DFT results

monoclinic Al$_{2}$SnO$_{5}$ (space group P2/m) | DFT (r2SCAN) | magnetization M 0.0 μB/atom